Computed values

1. rhombohedral NaRuO$_{3}$ in R$\bar{3}$c, no. 167: DFT-PBEsol volume per atom 10.7 Å³ per atom
2. trigonal Zr$_{2}$S$_{3}$Te in P3m1, no. 156, biaxial ε$_{∥}$ = +0.5%, (0001) plane: rVV10 volume per atom 25.2 Å³ per atom
3. rhombohedral SrZrN$_{2}$ in R$\bar{3}$m, no. 166, +3.6% (0001) biaxial strain, out-of-plane dimension fixed: vdW-DF2 strain energy E$_{s}$ 41.23 meV atom⁻¹, avg. in-plane stress (+ = tension) 10.91 GPa
4. tetragonal Sr$_{4}$NBiO in I4mm, no. 107: r2SCAN+D3(BJ) (remark: doubtful) average high-frequency dielectric constant 7.962, direction-averaged n(0) 2.822
5. tetragonal Pb$_{2}$CaAsBr$_{2}$Cl in P4/mmm, no. 123: PET-OMAD-S (machine-learned potential) incompressibility 36 GPa
6. orthorhombic MgLuNO in Pmma, no. 51: DFT (LDA) calculated band gap E$_{g}$ 1.22 eV
7. CaO4Br2 in Ccce: rVV10 incompressibility 37 GPa
8. Mg3CdSe4 in P-4m2: DFT-r2SCAN (remark: without LO-TO splitting) highest Γ-point phonon frequency 325 cm-1
9. tetragonal BaIrGe in P4/nmm, no. 129, biaxial ε$_{∥}$ = -1.5%, (001) plane: SevenNet-0 (machine-learned potential) strain energy E$_{s}$ 2.036 meV atom⁻¹, avg. in-plane stress (+ = tension) -0.831 GPa
10. Mg3SSeTe in Imm2, no. 44: DFT-HSE06 lattice constant a 4.277 Å, cell length b 4.280 Å, c lattice constant 17.88 Å, D$_{calc}$ 3.162 g/cc, mean NN distance 2.568 Å, average distance from Mg to its 4 nearest neighbors 2.611 Å
11. Cu3TaS2Te2 in Cmm2, at 6 GPa: DFT-r2SCAN longest S bond length in the first coordination shell 2.310 Å, relative change in volume ΔV/V$_{0}$ -11.16 %
12. monoclinic Ca$_{3}$In$_{6}$Bi$_{2}$Sb in C2/m, no. 12: DFT-r2SCAN D$_{calc}$ 6.737 g/cc, mean NN distance 3.245 Å, lattice constant a 12.17 Å, cell length b 6.583 Å, c lattice constant 8.348 Å, ∠(a, c) of the conventional cell 96.25 °
13. trigonal Sr$_{3}$Cu$_{2}$Mg$_{2}$P$_{4}$ in P$\bar{3}$m1, no. 164: r2SCAN+SOC calculated band gap E$_{g}$ 0.48 eV
14. monoclinic CdV$_{2}$Te$_{4}$ in C2/m, no. 12: DFT-r2SCAN D$_{calc}$ 6.449 g/cc, mean NN distance 2.776 Å, lattice constant a 15.05 Å, cell length b 4.034 Å, c lattice constant 6.768 Å, ∠(a, c) of the conventional cell 114.7 °
15. tetragonal Mn$_{2}$PtGe in P4/mmm, no. 123, -3.6% uniaxial strain parallel to [100]: SevenNet-0 (machine-learned potential) wavenumber of the lowest-lying optical phonon at the Brillouin zone centre (negative if imaginary) -55.68 cm-1
16. orthorhombic CsAlSeS in Ama2, no. 40, +1% uniaxial strain parallel to [001]: DFT-PBEsol wavenumber of the lowest-lying optical phonon at the Brillouin zone centre (negative if imaginary) 28.15 cm-1, average high-frequency dielectric constant 3.526, direction-averaged n(0) 1.878
17. rhombohedral CsErS$_{2}$ in R$\bar{3}$m, no. 166: PBEsol+SOC largest on-site spin moment 2.607 μB, maximum absolute site-resolved orbital moment m$_{orb}$ 4.021 μB
18. tetragonal CsLiHgTe$_{2}$ in I$\bar{4}$m2, no. 119: PET-MAD-S 1.6 (machine-learned potential) wavenumber of the lowest-lying optical phonon at the Brillouin zone centre (negative if imaginary) 41.05 cm-1
19. rhombohedral Nb$_{3}$Mo$_{4}$ in R3m, no. 160: DFT-HSE06 calculated band gap E$_{g}$ 0.00 eV
20. rhombohedral P$_{2}$O$_{3}$ in R3m, no. 160: HSE06+D3 calculated band gap E$_{g}$ 5.44 eV
21. hexagonal TiTe in P$\bar{6}$m2, no. 187: DFT-PBEsol density of states within about 0.2 eV of the Fermi energy 0.316 states/eV per atom, ⟨v$_{F}$⟩ 2.085 10⁵ m/s
22. monoclinic Al$_{3}$GaSiO$_{8}$ in Cm, no. 8: HSEsol (remark: doubtful: it includes the strain energy of another functional's geometry) mixing enthalpy with respect to C2/m Al$_{4}$SiO$_{8}$ and C2/m Ga$_{4}$SiO$_{8}$ 11.59 meV atom⁻¹
23. GeClBr in C2/m, at 1 GPa: r2SCAN+rVV10 longest Br bond length in the first coordination shell 3.274 Å, relative change in volume ΔV/V$_{0}$ -6.512 %
24. cubic TaCoCu$_{4}$ in F$\bar{4}$3m, no. 216: DFT-HSE06 (remark: doubtful: a missing or small moment may come from starting with too little spin, or none; without LO-TO splitting) highest Γ-point phonon frequency 406 cm-1